Calculations on Hf4NbN5 [I4/m] with DFT-r2SCAN yield a first-neighbor distance r(Hf–N) of 2.21 Å and a first-neighbor distance r(Nb–N) of 2.25 Å.
With r²SCAN+rVV10, we obtain for Y3AsTe2 [Immm] a first-neighbor distance r(Y–As) of 2.82 Å and a first-neighbor distance r(Y–Te) of 3.03 Å.
With DFT-r2SCAN, we obtain for Ba2SrGe2 [Immm] a distance between nearest germanium atoms of 2.75 Å, a first-neighbor distance r(Sr–Ge) of 3.31 Å and a first-neighbor distance r(Ba–Ge) of 3.45 Å.
Calculations on CsCo2As2 [I4/mmm] with DFT-r2SCAN yield a first-neighbor distance r(Co–As) of 2.29 Å and a first-neighbor distance r(Cs–As) of 3.64 Å.
With DFT-r2SCAN, we obtain for Nb5W2Mo5 [C2/m] a first-neighbor distance r(Nb–W) of 2.74 Å, a first-neighbor distance r(W–Mo) of 2.74 Å and a first-neighbor distance r(Nb–Mo) of 2.76 Å.
With r²SCAN+rVV10, we obtain for C4H8Br2CdO4Pb2 [P-1] a first-neighbor distance r(H–C) of 1.10 Å, a first-neighbor distance r(C–O) of 1.42 Å, a first-neighbor distance r(Cd–O) of 2.28 Å, a first-neighbor distance r(Pb–O) of 2.33 Å and a first-neighbor distance r(Cd–Br) of 2.64 Å.
Calculations on BaAlBi2 [P4/nmm] with r²SCAN+rVV10 yield a first-neighbor distance r(Al–Bi) of 2.60 Å and a first-neighbor distance r(Ba–Bi) of 3.50 Å.
Calculations on RbVOF3 [Pbam] with r²SCAN+U yield a first-neighbor distance r(V–O) of 1.60 Å, a first-neighbor distance r(V–F) of 1.88 Å and a first-neighbor distance r(Rb–F) of 2.84 Å.
With DFT-r2SCAN, we obtain for LaIn2Ge [P4mm] a first-neighbor distance r(In–Ge) of 2.98 Å and a first-neighbor distance r(La–Ge) of 3.19 Å.
With DFT-r2SCAN, we obtain for Ca5ScIn6 [Immm] a first-neighbor distance r(Sc–In) of 3.08 Å and a first-neighbor distance r(Ca–In) of 3.22 Å.
With DFT-r2SCAN, we obtain for PdAl5 [I4/mcm] a first-neighbor distance r(Pd–Al) of 2.50 Å.
Calculations on BaSrZn2Ga2 [P-3m1] with DFT-r2SCAN yield a first-neighbor distance r(Zn–Ga) of 2.61 Å, a first-neighbor distance r(Sr–Zn) of 3.34 Å and a first-neighbor distance r(Ba–Ga) of 3.55 Å.
Calculations on Sr2PaP3 [C2/m] with r²SCAN+rVV10 yield a first-neighbor distance r(Pa–P) of 2.78 Å and a first-neighbor distance r(Sr–P) of 2.97 Å.
With DFT-r2SCAN, we obtain for Hg2PO3F [Ibam] a first-neighbor distance r(P–O) of 1.51 Å, a first-neighbor distance r(P–F) of 1.58 Å and a first-neighbor distance r(Hg–O) of 2.32 Å.
Calculations on Sm3CoGaS7 [P6_3] with DFT-r2SCAN yield a first-neighbor distance r(Ga–S) of 2.24 Å, a first-neighbor distance r(Co–S) of 2.45 Å and a first-neighbor distance r(Sm–S) of 2.80 Å.
With DFT-r2SCAN, we obtain for Mg2RhAl [P4mm] a first-neighbor distance r(Rh–Al) of 2.50 Å, a first-neighbor distance r(Mg–Rh) of 2.77 Å and a first-neighbor distance r(Mg–Al) of 2.86 Å.
With DFT-r2SCAN, we obtain for BaLaPd2 [P2_1/m] a distance between nearest palladium atoms of 2.99 Å, a first-neighbor distance r(La–Pd) of 3.00 Å and a first-neighbor distance r(Ba–Pd) of 3.35 Å.
With DFT-r2SCAN, we obtain for Mo6FeRh3N2 [P2_1] a first-neighbor distance r(Mo–N) of 2.10 Å, a first-neighbor distance r(Fe–Rh) of 2.46 Å and a distance between nearest rhodium atoms of 2.58 Å.
Calculations on Nb6WSn [Pm-3] with DFT-r2SCAN yield a distance between nearest niobium atoms of 2.52 Å, a first-neighbor distance r(Nb–W) of 2.91 Å and a first-neighbor distance r(Nb–Sn) of 2.96 Å.
Calculations on MoRh3Al2 [P4/mmm] with DFT-r2SCAN yield a first-neighbor distance r(Rh–Al) of 2.55 Å and a first-neighbor distance r(Mo–Rh) of 2.76 Å.
Calculations on Hg3GeO2F6 [P-3m1] with r²SCAN+rVV10 yield a first-neighbor distance r(Ge–F) of 1.80 Å and a first-neighbor distance r(Hg–O) of 2.05 Å.
With DFT-r2SCAN, we obtain for KLiSnF6 [P-31c] a first-neighbor distance r(Sn–F) of 1.98 Å, a first-neighbor distance r(Li–F) of 2.04 Å and a first-neighbor distance r(K–F) of 2.66 Å.
With DFT-r2SCAN, we obtain for TiNiRhGa [I-4m2] a first-neighbor distance r(Ni–Ga) of 2.62 Å, a first-neighbor distance r(Ti–Ni) of 2.62 Å and a first-neighbor distance r(Ti–Rh) of 2.62 Å.
Calculations on BaAuSi [P2_13] with DFT-r2SCAN yield a first-neighbor distance r(Au–Si) of 2.47 Å and a first-neighbor distance r(Ba–Si) of 3.33 Å.